Relaxed structures from a DFT study of these cases:
- a 2-atom Pd cluster on bare C54-TiSi2(001)
- a single Pd adatom on bare C54-TiSi2(001)
- a 3-atom Pd cluster on bare C54-TiSi2(001)

They can include metastable forms and reference structures, such as a clean host or a free molecule. Learned potentials proposed many of the starting structures, and made any amorphous part.

A slab (PdSi64Ti32), relaxed in r2SCAN+rVV10 with the first 48 atoms held:
97
Lattice="12.5473 0 0 -1.763 12.492 0 0 0 25" pbc="T T F"
Si 4.962 0.254 2
Ti 2.242 0.781 2
Si 12.07 1.307 2
Si 9.447 1.816 2
Ti 6.727 2.342 2
Si 4.008 2.869 2
Si 1.384 3.377 2
Ti 11.212 3.904 2
Si 8.493 4.43 2
Si 5.869 4.938 2
Ti 3.15 5.465 2
Si 0.43 5.992 2
Si 10.354 6.5 2
Ti 7.634 7.027 2
Si 4.915 7.553 2
Si 2.292 8.062 2
Ti -0.428 8.588 2
Si 9.4 9.115 2
Si 6.776 9.623 2
Ti 4.057 10.15 2
Si 1.338 10.676 2
Si -1.286 11.184 2
Ti 8.542 11.711 2
Si 5.822 12.238 2
Ti 0 0 4.127
Si 9.828 0.527 4.127
Si 7.204 1.035 4.127
Ti 4.485 1.562 4.127
Si 1.765 2.088 4.127
Si 11.689 2.596 4.127
Ti 8.97 3.123 4.127
Si 6.25 3.65 4.127
Si 3.627 4.158 4.127
Ti 0.907 4.684 4.127
Si 10.735 5.211 4.127
Si 8.111 5.719 4.127
Ti 5.392 6.246 4.127
Si 2.673 6.773 4.127
Si 0.049 7.281 4.127
Ti 9.877 7.807 4.127
Si 7.158 8.334 4.127
Si 4.534 8.842 4.127
Ti 1.814 9.369 4.127
Si -0.905 9.896 4.127
Si 9.019 10.404 4.127
Ti 6.299 10.93 4.127
Si 3.58 11.457 4.127
Si 0.956 11.965 4.127
Ti 6.252 0.004 6.242
Si 3.547 0.531 6.237
Ti 7.19 4.667 6.234
Ti -0.863 6.239 6.227
Si 2.731 10.414 6.235
Si 7.095 12.062 6.216
Si 0.929 1.087 6.279
Ti 10.765 1.565 6.298
Si 8.019 2.144 6.267
Si 5.417 2.544 6.276
Ti 2.695 3.134 6.283
Si -0.027 3.687 6.275
Si 9.949 4.098 6.279
Si 4.488 5.155 6.279
Si 1.871 5.713 6.258
Si 8.941 6.753 6.253
Si 6.362 7.234 6.347
Ti 3.65 7.784 6.332
Si 0.914 8.317 6.251
Si 10.812 8.773 6.318
Ti -0.018 10.938 6.341
Si 9.871 11.422 6.271
Ti 8.077 9.361 6.404
Si 5.35 9.95 6.353
Si 8.176 11.446 8.185
Si 3.151 1.657 8.338
Si 3.086 9.319 8.342
Ti 8.281 0.873 8.4
Ti 0.639 2.549 8.415
Si 10.234 2.897 8.449
Si 7.736 3.482 8.42
Ti 5.004 3.767 8.393
Si 2.308 4.593 8.389
Si -0.345 5.031 8.381
Ti 9.533 5.42 8.384
Si 4.241 6.245 8.432
Ti 1.5 7.056 8.384
Si 8.999 7.857 8.412
Ti 5.676 8.53 8.426
Si 0.537 9.439 8.355
Ti 10.435 10.162 8.432
Ti 2.08 11.663 8.351
Si -0.702 12.464 8.424
Si 5.611 1.074 8.465
Si 6.838 5.85 8.483
Si 11.406 7.409 8.494
Si 4.847 11.284 8.514
Pd 11.293 0.728 8.9
Si 7.877 9.52 9.442

A slab (PdSi64Ti32), relaxed in RPBE with the first 48 atoms held:
97
Lattice="12.5473 0 0 -1.763 12.492 0 0 0 25" pbc="T T F"
Si 4.962 0.254 2
Ti 2.242 0.781 2
Si 12.07 1.307 2
Si 9.447 1.816 2
Ti 6.727 2.342 2
Si 4.008 2.869 2
Si 1.384 3.377 2
Ti 11.212 3.904 2
Si 8.493 4.43 2
Si 5.869 4.938 2
Ti 3.15 5.465 2
Si 0.43 5.992 2
Si 10.354 6.5 2
Ti 7.634 7.027 2
Si 4.915 7.553 2
Si 2.292 8.062 2
Ti -0.428 8.588 2
Si 9.4 9.115 2
Si 6.776 9.623 2
Ti 4.057 10.15 2
Si 1.338 10.676 2
Si -1.286 11.184 2
Ti 8.542 11.711 2
Si 5.822 12.238 2
Ti 0 0 4.127
Si 9.828 0.527 4.127
Si 7.204 1.035 4.127
Ti 4.485 1.562 4.127
Si 1.765 2.088 4.127
Si 11.689 2.596 4.127
Ti 8.97 3.123 4.127
Si 6.25 3.65 4.127
Si 3.627 4.158 4.127
Ti 0.907 4.684 4.127
Si 10.735 5.211 4.127
Si 8.111 5.719 4.127
Ti 5.392 6.246 4.127
Si 2.673 6.773 4.127
Si 0.049 7.281 4.127
Ti 9.877 7.807 4.127
Si 7.158 8.334 4.127
Si 4.534 8.842 4.127
Ti 1.814 9.369 4.127
Si -0.905 9.896 4.127
Si 9.019 10.404 4.127
Ti 6.299 10.93 4.127
Si 3.58 11.457 4.127
Si 0.956 11.965 4.127
Ti 6.251 0.006 6.272
Si 3.539 0.537 6.289
Si 0.935 1.068 6.309
Ti 10.764 1.561 6.313
Si 8.011 2.136 6.292
Si 5.416 2.562 6.317
Ti 2.696 3.132 6.305
Si -0.019 3.676 6.309
Si 9.941 4.094 6.311
Ti 7.182 4.673 6.264
Si 4.473 5.173 6.318
Si 1.869 5.707 6.306
Ti -0.866 6.237 6.267
Si 8.95 6.736 6.283
Si 0.904 8.321 6.295
Si 2.739 10.409 6.285
Si 7.163 12.016 6.283
Si 6.354 7.236 6.387
Ti 3.643 7.791 6.357
Si 10.806 8.791 6.359
Ti 8.074 9.367 6.449
Si 5.356 9.944 6.369
Ti -0.007 10.935 6.357
Si 9.819 11.497 6.389
Si 3.139 1.715 8.427
Si -0.347 5.003 8.442
Si 3.092 9.278 8.42
Si 0.495 9.461 8.426
Ti 2.107 11.675 8.438
Ti 8.305 0.882 8.462
Si 5.637 1.126 8.499
Ti 0.563 2.482 8.479
Si 10.261 2.85 8.493
Si 7.718 3.483 8.47
Ti 4.99 3.8 8.478
Si 2.291 4.534 8.467
Ti 9.531 5.398 8.452
Si 6.851 5.867 8.544
Si 4.228 6.313 8.493
Ti 1.465 7.045 8.473
Si 11.331 7.425 8.539
Si 8.832 7.808 8.483
Ti 5.763 8.577 8.521
Ti 10.357 10.144 8.521
Si 7.827 11.2 8.452
Si 4.92 11.263 8.519
Si -0.72 12.399 8.473
Pd 11.202 0.516 8.891
Si 7.94 9.371 9.88

A slab (PdSi64Ti32), relaxed in PBEsol with the first 48 atoms held:
97
Lattice="12.5473 0 0 -1.763 12.492 0 0 0 25" pbc="T T F"
Si 4.962 0.254 2
Ti 2.242 0.781 2
Si 12.07 1.307 2
Si 9.447 1.816 2
Ti 6.727 2.342 2
Si 4.008 2.869 2
Si 1.384 3.377 2
Ti 11.212 3.904 2
Si 8.493 4.43 2
Si 5.869 4.938 2
Ti 3.15 5.465 2
Si 0.43 5.992 2
Si 10.354 6.5 2
Ti 7.634 7.027 2
Si 4.915 7.553 2
Si 2.292 8.062 2
Ti -0.428 8.588 2
Si 9.4 9.115 2
Si 6.776 9.623 2
Ti 4.057 10.15 2
Si 1.338 10.676 2
Si -1.286 11.184 2
Ti 8.542 11.711 2
Si 5.822 12.238 2
Ti 0 0 4.127
Si 9.828 0.527 4.127
Si 7.204 1.035 4.127
Ti 4.485 1.562 4.127
Si 1.765 2.088 4.127
Si 11.689 2.596 4.127
Ti 8.97 3.123 4.127
Si 6.25 3.65 4.127
Si 3.627 4.158 4.127
Ti 0.907 4.684 4.127
Si 10.735 5.211 4.127
Si 8.111 5.719 4.127
Ti 5.392 6.246 4.127
Si 2.673 6.773 4.127
Si 0.049 7.281 4.127
Ti 9.877 7.807 4.127
Si 7.158 8.334 4.127
Si 4.534 8.842 4.127
Ti 1.814 9.369 4.127
Si -0.905 9.896 4.127
Si 9.019 10.404 4.127
Ti 6.299 10.93 4.127
Si 3.58 11.457 4.127
Si 0.956 11.965 4.127
Ti 6.25 0.009 6.248
Si 3.561 0.535 6.24
Ti 7.184 4.67 6.23
Ti -0.865 6.235 6.228
Si 8.956 6.733 6.243
Si 2.726 10.418 6.239
Si 7.11 12.026 6.22
Si 0.93 1.069 6.271
Ti 10.762 1.566 6.268
Si 8.023 2.139 6.256
Si 5.404 2.578 6.272
Ti 2.692 3.138 6.274
Si -0.013 3.676 6.268
Si 9.932 4.098 6.267
Si 4.486 5.172 6.266
Si 1.85 5.72 6.258
Si 6.346 7.24 6.33
Ti 3.637 7.794 6.314
Si 0.915 8.325 6.252
Si 10.802 8.787 6.312
Si 5.371 9.926 6.321
Ti 0.002 10.939 6.322
Si 9.866 11.469 6.325
Ti 8.084 9.358 6.411
Si 3.144 1.692 8.338
Si 3.109 9.297 8.338
Si 0.53 9.492 8.347
Si 8.008 11.306 8.278
Ti 8.335 0.864 8.373
Si 5.658 1.231 8.373
Ti 0.605 2.496 8.395
Si 10.28 2.858 8.411
Si 7.693 3.444 8.377
Ti 4.96 3.836 8.396
Si 2.272 4.568 8.376
Si -0.36 4.993 8.367
Ti 9.517 5.386 8.371
Si 6.83 5.882 8.446
Si 4.175 6.314 8.388
Ti 1.448 7.056 8.381
Si 8.897 7.804 8.411
Ti 5.714 8.531 8.423
Ti 10.368 10.131 8.429
Si 4.993 11.224 8.427
Ti 2.162 11.695 8.35
Si -0.683 12.39 8.403
Si 11.346 7.431 8.453
Pd 11.281 0.579 8.741
Si 7.871 9.419 9.595

A slab (Pd2Si64Ti32), relaxed in r2SCAN+rVV10 with the first 48 atoms held:
98
Lattice="12.5473 0 0 -1.763 12.492 0 0 0 25" pbc="T T F"
Si 4.962 0.254 2
Ti 2.242 0.781 2
Si 12.07 1.307 2
Si 9.447 1.816 2
Ti 6.727 2.342 2
Si 4.008 2.869 2
Si 1.384 3.377 2
Ti 11.212 3.904 2
Si 8.493 4.43 2
Si 5.869 4.938 2
Ti 3.15 5.465 2
Si 0.43 5.992 2
Si 10.354 6.5 2
Ti 7.634 7.027 2
Si 4.915 7.553 2
Si 2.292 8.062 2
Ti -0.428 8.588 2
Si 9.4 9.115 2
Si 6.776 9.623 2
Ti 4.057 10.15 2
Si 1.338 10.676 2
Si -1.286 11.184 2
Ti 8.542 11.711 2
Si 5.822 12.238 2
Ti 0 0 4.127
Si 9.828 0.527 4.127
Si 7.204 1.035 4.127
Ti 4.485 1.562 4.127
Si 1.765 2.088 4.127
Si 11.689 2.596 4.127
Ti 8.97 3.123 4.127
Si 6.25 3.65 4.127
Si 3.627 4.158 4.127
Ti 0.907 4.684 4.127
Si 10.735 5.211 4.127
Si 8.111 5.719 4.127
Ti 5.392 6.246 4.127
Si 2.673 6.773 4.127
Si 0.049 7.281 4.127
Ti 9.877 7.807 4.127
Si 7.158 8.334 4.127
Si 4.534 8.842 4.127
Ti 1.814 9.369 4.127
Si -0.905 9.896 4.127
Si 9.019 10.404 4.127
Ti 6.299 10.93 4.127
Si 3.58 11.457 4.127
Si 0.956 11.965 4.127
Ti 10.756 1.571 6.234
Si 1.849 5.713 6.231
Ti -0.856 6.239 6.243
Si 9.098 6.668 6.204
Si 6.28 7.331 6.247
Si 0.907 8.316 6.23
Si 2.72 10.406 6.245
Ti 6.261 0.003 6.255
Si 3.514 0.519 6.253
Si 0.896 1.092 6.272
Si 7.984 2.145 6.289
Si 5.422 2.543 6.275
Ti 2.699 3.107 6.282
Si -0.013 3.697 6.275
Si 9.938 4.1 6.27
Ti 7.177 4.698 6.312
Si 4.471 5.159 6.278
Ti 3.648 7.791 6.345
Si 5.357 9.965 6.309
Ti -0.023 10.945 6.323
Si 9.815 11.503 6.337
Si 7.233 11.981 6.256
Si 10.824 8.785 6.36
Ti 8.1 9.376 6.403
Si 7.893 7.183 8.114
Si 2.281 4.611 8.331
Ti 1.551 7.063 8.346
Si 3.061 9.273 8.343
Si 0.5 9.381 8.338
Si 1.153 0 8.421
Ti 8.388 0.818 8.375
Si 3.103 1.631 8.384
Ti 0.412 2.475 8.396
Si 7.994 3.466 8.444
Ti 4.787 3.679 8.373
Si -0.191 5.134 8.432
Ti 9.703 5.411 8.397
Si 4.375 6.248 8.447
Ti 5.738 8.592 8.426
Ti 10.49 10.208 8.423
Si 7.247 10.889 8.43
Ti 2.054 11.627 8.374
Si 11.126 0.359 8.47
Si 5.594 0.993 8.523
Si 10.306 2.724 8.46
Si 11.376 7.449 8.541
Si 4.776 11.217 8.477
Pd 6.657 5.445 9.075
Si 8.313 9.113 9.357
Pd 6.552 2.543 9.971

A slab (Pd2Si64Ti32), relaxed in RPBE with the first 48 atoms held:
98
Lattice="12.5473 0 0 -1.763 12.492 0 0 0 25" pbc="T T F"
Si 4.962 0.254 2
Ti 2.242 0.781 2
Si 12.07 1.307 2
Si 9.447 1.816 2
Ti 6.727 2.342 2
Si 4.008 2.869 2
Si 1.384 3.377 2
Ti 11.212 3.904 2
Si 8.493 4.43 2
Si 5.869 4.938 2
Ti 3.15 5.465 2
Si 0.43 5.992 2
Si 10.354 6.5 2
Ti 7.634 7.027 2
Si 4.915 7.553 2
Si 2.292 8.062 2
Ti -0.428 8.588 2
Si 9.4 9.115 2
Si 6.776 9.623 2
Ti 4.057 10.15 2
Si 1.338 10.676 2
Si -1.286 11.184 2
Ti 8.542 11.711 2
Si 5.822 12.238 2
Ti 0 0 4.127
Si 9.828 0.527 4.127
Si 7.204 1.035 4.127
Ti 4.485 1.562 4.127
Si 1.765 2.088 4.127
Si 11.689 2.596 4.127
Ti 8.97 3.123 4.127
Si 6.25 3.65 4.127
Si 3.627 4.158 4.127
Ti 0.907 4.684 4.127
Si 10.735 5.211 4.127
Si 8.111 5.719 4.127
Ti 5.392 6.246 4.127
Si 2.673 6.773 4.127
Si 0.049 7.281 4.127
Ti 9.877 7.807 4.127
Si 7.158 8.334 4.127
Si 4.534 8.842 4.127
Ti 1.814 9.369 4.127
Si -0.905 9.896 4.127
Si 9.019 10.404 4.127
Ti 6.299 10.93 4.127
Si 3.58 11.457 4.127
Si 0.956 11.965 4.127
Si 9.085 6.679 6.243
Ti 6.263 0.004 6.289
Si 3.514 0.521 6.299
Si 0.905 1.077 6.315
Ti 10.758 1.571 6.268
Si 7.986 2.146 6.326
Si 5.42 2.55 6.316
Ti 2.701 3.106 6.304
Si -0.012 3.685 6.314
Si 9.941 4.103 6.303
Si 4.466 5.169 6.317
Si 1.86 5.703 6.279
Ti -0.854 6.24 6.277
Si 6.286 7.316 6.3
Si 0.899 8.322 6.275
Si 5.361 9.957 6.349
Si 2.728 10.4 6.293
Ti -0.017 10.941 6.348
Si 7.229 11.986 6.285
Ti 7.169 4.702 6.359
Ti 3.643 7.79 6.369
Si 10.818 8.791 6.394
Ti 8.109 9.368 6.444
Si 9.824 11.501 6.371
Si 7.96 7.251 8.208
Ti 8.397 0.82 8.445
Si 2.276 4.555 8.412
Ti 1.53 7.05 8.428
Si 3.085 9.251 8.419
Si 0.489 9.403 8.409
Si 11.126 0.367 8.531
Si 3.093 1.669 8.456
Ti 0.414 2.456 8.479
Si 10.298 2.745 8.51
Si 7.933 3.471 8.525
Ti 4.822 3.706 8.455
Si -0.22 5.106 8.481
Ti 9.683 5.4 8.476
Si 4.373 6.286 8.503
Ti 5.762 8.609 8.517
Ti 10.453 10.203 8.511
Si 7.355 10.903 8.491
Si 4.821 11.223 8.541
Ti 2.068 11.629 8.462
Si -0.59 12.447 8.491
Si 5.601 1.026 8.565
Si 11.29 7.485 8.572
Pd 6.666 5.527 9.198
Si 8.294 9.13 9.581
Pd 6.583 2.482 10.145

A slab (Pd2Si64Ti32), relaxed in PBEsol with the first 48 atoms held:
98
Lattice="12.5473 0 0 -1.763 12.492 0 0 0 25" pbc="T T F"
Si 4.962 0.254 2
Ti 2.242 0.781 2
Si 12.07 1.307 2
Si 9.447 1.816 2
Ti 6.727 2.342 2
Si 4.008 2.869 2
Si 1.384 3.377 2
Ti 11.212 3.904 2
Si 8.493 4.43 2
Si 5.869 4.938 2
Ti 3.15 5.465 2
Si 0.43 5.992 2
Si 10.354 6.5 2
Ti 7.634 7.027 2
Si 4.915 7.553 2
Si 2.292 8.062 2
Ti -0.428 8.588 2
Si 9.4 9.115 2
Si 6.776 9.623 2
Ti 4.057 10.15 2
Si 1.338 10.676 2
Si -1.286 11.184 2
Ti 8.542 11.711 2
Si 5.822 12.238 2
Ti 0 0 4.127
Si 9.828 0.527 4.127
Si 7.204 1.035 4.127
Ti 4.485 1.562 4.127
Si 1.765 2.088 4.127
Si 11.689 2.596 4.127
Ti 8.97 3.123 4.127
Si 6.25 3.65 4.127
Si 3.627 4.158 4.127
Ti 0.907 4.684 4.127
Si 10.735 5.211 4.127
Si 8.111 5.719 4.127
Ti 5.392 6.246 4.127
Si 2.673 6.773 4.127
Si 0.049 7.281 4.127
Ti 9.877 7.807 4.127
Si 7.158 8.334 4.127
Si 4.534 8.842 4.127
Ti 1.814 9.369 4.127
Si -0.905 9.896 4.127
Si 9.019 10.404 4.127
Ti 6.299 10.93 4.127
Si 3.58 11.457 4.127
Si 0.956 11.965 4.127
Ti 6.268 0 6.249
Ti 10.761 1.566 6.229
Si 1.838 5.707 6.234
Si 9.121 6.689 6.192
Si 6.242 7.337 6.242
Si 0.904 8.324 6.233
Si 7.219 11.994 6.244
Si 3.542 0.502 6.251
Si 0.907 1.062 6.257
Si 7.997 2.142 6.28
Si 5.422 2.545 6.28
Ti 2.71 3.097 6.282
Si 0.013 3.638 6.251
Si 9.934 4.092 6.264
Ti 7.18 4.708 6.316
Si 4.472 5.164 6.274
Ti -0.852 6.241 6.285
Ti 3.628 7.782 6.339
Si 10.795 8.842 6.311
Si 5.363 9.956 6.299
Si 2.726 10.391 6.251
Ti -0.004 10.937 6.299
Si 9.824 11.498 6.306
Ti 8.09 9.377 6.394
Si 7.861 7.154 8.074
Si 2.287 4.6 8.335
Si -0.221 4.893 8.325
Ti 1.412 7.025 8.34
Si 3.045 9.204 8.346
Si 0.464 9.414 8.33
Si 11.144 0.35 8.433
Ti 8.409 0.832 8.369
Si 3.121 1.628 8.37
Ti 0.461 2.385 8.399
Si 10.361 2.777 8.419
Si 8.004 3.472 8.427
Ti 4.783 3.703 8.372
Ti 9.695 5.431 8.378
Si 4.401 6.304 8.43
Si 11.119 7.641 8.437
Ti 5.779 8.639 8.427
Ti 10.436 10.242 8.416
Si 7.366 10.919 8.411
Si 4.828 11.21 8.448
Ti 2.111 11.617 8.373
Si -0.535 12.408 8.373
Si 5.62 1.029 8.479
Pd 6.653 5.432 9.067
Si 8.349 9.071 9.324
Pd 6.556 2.564 9.947

A slab (Pd3Si64Ti32), relaxed in r2SCAN+rVV10 with the first 48 atoms held:
99
Lattice="12.5473 0 0 -1.763 12.492 0 0 0 25" pbc="T T F"
Si 4.962 0.254 2
Ti 2.242 0.781 2
Si 12.07 1.307 2
Si 9.447 1.816 2
Ti 6.727 2.342 2
Si 4.008 2.869 2
Si 1.384 3.377 2
Ti 11.212 3.904 2
Si 8.493 4.43 2
Si 5.869 4.938 2
Ti 3.15 5.465 2
Si 0.43 5.992 2
Si 10.354 6.5 2
Ti 7.634 7.027 2
Si 4.915 7.553 2
Si 2.292 8.062 2
Ti -0.428 8.588 2
Si 9.4 9.115 2
Si 6.776 9.623 2
Ti 4.057 10.15 2
Si 1.338 10.676 2
Si -1.286 11.184 2
Ti 8.542 11.711 2
Si 5.822 12.238 2
Ti 0 0 4.127
Si 9.828 0.527 4.127
Si 7.204 1.035 4.127
Ti 4.485 1.562 4.127
Si 1.765 2.088 4.127
Si 11.689 2.596 4.127
Ti 8.97 3.123 4.127
Si 6.25 3.65 4.127
Si 3.627 4.158 4.127
Ti 0.907 4.684 4.127
Si 10.735 5.211 4.127
Si 8.111 5.719 4.127
Ti 5.392 6.246 4.127
Si 2.673 6.773 4.127
Si 0.049 7.281 4.127
Ti 9.877 7.807 4.127
Si 7.158 8.334 4.127
Si 4.534 8.842 4.127
Ti 1.814 9.369 4.127
Si -0.905 9.896 4.127
Si 9.019 10.404 4.127
Ti 6.299 10.93 4.127
Si 3.58 11.457 4.127
Si 0.956 11.965 4.127
Ti 6.255 0.016 6.233
Ti 10.764 1.564 6.217
Si 2.029 5.55 6.185
Si 9.023 6.708 6.204
Si 6.23 7.383 6.207
Si 0.917 8.277 6.226
Si 7.216 11.995 6.227
Si 3.53 0.531 6.292
Si 0.929 1.019 6.264
Si 8.009 2.149 6.274
Si 5.444 2.567 6.256
Ti 2.747 3.08 6.292
Si 0.019 3.674 6.306
Si 9.906 4.087 6.253
Si 4.511 5.171 6.307
Ti 11.641 6.259 6.303
Ti 3.649 7.8 6.33
Si 10.816 8.858 6.315
Si 5.313 9.972 6.285
Si 2.769 10.417 6.285
Si 9.855 11.479 6.302
Ti 7.201 4.725 6.355
Ti 8.094 9.345 6.435
Ti 0.057 10.842 6.419
Si 7.536 7.008 8.136
Pd 1.716 6.634 8.205
Ti 9.562 5.38 8.317
Si 2.093 9.175 8.3
Si 11.076 0.356 8.408
Ti 8.488 0.841 8.366
Si 5.902 1.304 8.379
Ti 0.343 2.314 8.408
Si 10.244 2.812 8.385
Ti 4.823 3.709 8.376
Si -0.261 4.934 8.425
Si 4.562 6.453 8.392
Si 9.74 7.867 8.446
Ti -0.382 8.12 8.383
Ti 5.693 8.764 8.405
Si 7.492 10.972 8.38
Ti 2.333 11.772 8.432
Si -0.431 12.425 8.415
Si 3.053 1.739 8.468
Si 7.735 3.291 8.485
Ti 10.298 10.303 8.497
Si 4.971 11.375 8.515
Si 2.119 4.102 8.648
Pd 6.639 5.264 9.341
Si 0.256 10.389 9.293
Si 8.013 9.07 9.528
Pd 3.602 5.223 10.05

A slab (Pd3Si64Ti32), relaxed in RPBE with the first 48 atoms held:
99
Lattice="12.5473 0 0 -1.763 12.492 0 0 0 25" pbc="T T F"
Si 4.962 0.254 2
Ti 2.242 0.781 2
Si 12.07 1.307 2
Si 9.447 1.816 2
Ti 6.727 2.342 2
Si 4.008 2.869 2
Si 1.384 3.377 2
Ti 11.212 3.904 2
Si 8.493 4.43 2
Si 5.869 4.938 2
Ti 3.15 5.465 2
Si 0.43 5.992 2
Si 10.354 6.5 2
Ti 7.634 7.027 2
Si 4.915 7.553 2
Si 2.292 8.062 2
Ti -0.428 8.588 2
Si 9.4 9.115 2
Si 6.776 9.623 2
Ti 4.057 10.15 2
Si 1.338 10.676 2
Si -1.286 11.184 2
Ti 8.542 11.711 2
Si 5.822 12.238 2
Ti 0 0 4.127
Si 9.828 0.527 4.127
Si 7.204 1.035 4.127
Ti 4.485 1.562 4.127
Si 1.765 2.088 4.127
Si 11.689 2.596 4.127
Ti 8.97 3.123 4.127
Si 6.25 3.65 4.127
Si 3.627 4.158 4.127
Ti 0.907 4.684 4.127
Si 10.735 5.211 4.127
Si 8.111 5.719 4.127
Ti 5.392 6.246 4.127
Si 2.673 6.773 4.127
Si 0.049 7.281 4.127
Ti 9.877 7.807 4.127
Si 7.158 8.334 4.127
Si 4.534 8.842 4.127
Ti 1.814 9.369 4.127
Si -0.905 9.896 4.127
Si 9.019 10.404 4.127
Ti 6.299 10.93 4.127
Si 3.58 11.457 4.127
Si 0.956 11.965 4.127
Si 9.003 6.713 6.246
Si 0.949 8.243 6.228
Ti 6.263 0.006 6.265
Si 3.539 0.527 6.323
Si 0.942 1.014 6.311
Ti 10.777 1.556 6.254
Si 8.014 2.133 6.304
Si 5.438 2.562 6.281
Ti 2.736 3.108 6.348
Si 9.922 4.078 6.285
Si 1.92 5.681 6.307
Ti 11.623 6.246 6.295
Si 6.245 7.358 6.257
Si 5.33 9.959 6.318
Si 2.772 10.405 6.312
Si 9.867 11.469 6.341
Si 7.227 11.981 6.264
Si 0.033 3.698 6.369
Ti 7.193 4.721 6.402
Si 4.461 5.188 6.358
Ti 3.642 7.786 6.386
Si 10.835 8.842 6.356
Ti 0.06 10.842 6.439
Ti 8.107 9.336 6.468
Si 7.52 6.972 8.246
Si 2.14 9.102 8.341
Ti 8.503 0.831 8.428
Si 10.273 2.801 8.448
Ti 4.871 3.714 8.428
Ti 9.601 5.372 8.39
Ti -0.314 7.976 8.401
Si 7.518 10.948 8.447
Si 11.111 0.336 8.474
Si 5.891 1.28 8.452
Si 3.098 1.703 8.529
Ti 0.364 2.324 8.492
Si 7.746 3.278 8.541
Si -0.164 5.002 8.495
Si 4.62 6.413 8.522
Si 9.76 7.856 8.519
Ti 5.678 8.762 8.481
Ti 2.339 11.734 8.491
Si -0.437 12.381 8.489
Pd 1.928 6.504 8.606
Ti 10.316 10.283 8.571
Si 4.975 11.377 8.586
Si 2.229 4.001 8.896
Si 0.281 10.307 9.362
Pd 6.714 5.219 9.558
Si 8.022 9.053 9.662
Pd 3.825 5.11 10.317

A slab (Pd3Si64Ti32), relaxed in PBEsol with the first 48 atoms held:
99
Lattice="12.5473 0 0 -1.763 12.492 0 0 0 25" pbc="T T F"
Si 4.962 0.254 2
Ti 2.242 0.781 2
Si 12.07 1.307 2
Si 9.447 1.816 2
Ti 6.727 2.342 2
Si 4.008 2.869 2
Si 1.384 3.377 2
Ti 11.212 3.904 2
Si 8.493 4.43 2
Si 5.869 4.938 2
Ti 3.15 5.465 2
Si 0.43 5.992 2
Si 10.354 6.5 2
Ti 7.634 7.027 2
Si 4.915 7.553 2
Si 2.292 8.062 2
Ti -0.428 8.588 2
Si 9.4 9.115 2
Si 6.776 9.623 2
Ti 4.057 10.15 2
Si 1.338 10.676 2
Si -1.286 11.184 2
Ti 8.542 11.711 2
Si 5.822 12.238 2
Ti 0 0 4.127
Si 9.828 0.527 4.127
Si 7.204 1.035 4.127
Ti 4.485 1.562 4.127
Si 1.765 2.088 4.127
Si 11.689 2.596 4.127
Ti 8.97 3.123 4.127
Si 6.25 3.65 4.127
Si 3.627 4.158 4.127
Ti 0.907 4.684 4.127
Si 10.735 5.211 4.127
Si 8.111 5.719 4.127
Ti 5.392 6.246 4.127
Si 2.673 6.773 4.127
Si 0.049 7.281 4.127
Ti 9.877 7.807 4.127
Si 7.158 8.334 4.127
Si 4.534 8.842 4.127
Ti 1.814 9.369 4.127
Si -0.905 9.896 4.127
Si 9.019 10.404 4.127
Ti 6.299 10.93 4.127
Si 3.58 11.457 4.127
Si 0.956 11.965 4.127
Ti 6.255 0.018 6.227
Ti 10.761 1.567 6.215
Si 5.436 2.563 6.247
Si 9.895 4.097 6.247
Si 2.01 5.553 6.187
Si 9.022 6.714 6.202
Si 6.224 7.381 6.206
Si 0.917 8.288 6.222
Si 7.201 12.002 6.221
Si 3.541 0.527 6.283
Si 0.918 1.024 6.258
Si 8.019 2.148 6.27
Ti 2.743 3.082 6.285
Si 0.023 3.675 6.297
Si 4.514 5.17 6.292
Ti 11.641 6.262 6.3
Ti 3.645 7.803 6.325
Si 10.819 8.856 6.313
Si 5.326 9.972 6.277
Si 2.763 10.419 6.281
Si 9.864 11.476 6.297
Ti 7.195 4.727 6.354
Ti 8.094 9.347 6.429
Ti 0.053 10.849 6.408
Si 7.53 7.011 8.147
Pd 1.732 6.63 8.217
Ti 9.542 5.387 8.313
Si 2.15 9.149 8.306
Si 11.099 0.349 8.39
Ti 8.493 0.846 8.354
Si 5.882 1.3 8.373
Si 3.067 1.733 8.442
Ti 0.346 2.322 8.394
Si 10.261 2.838 8.36
Ti 4.819 3.716 8.353
Si -0.289 4.929 8.413
Si 4.56 6.462 8.372
Ti -0.369 8.108 8.364
Ti 5.696 8.763 8.395
Si 7.492 10.973 8.367
Ti 2.332 11.765 8.419
Si -0.456 12.42 8.406
Si 7.714 3.291 8.474
Si 9.755 7.866 8.453
Ti 10.301 10.296 8.483
Si 4.961 11.354 8.478
Si 2.125 4.117 8.619
Si 0.262 10.376 9.241
Pd 6.62 5.263 9.329
Si 8.019 9.073 9.518
Pd 3.624 5.212 10.027
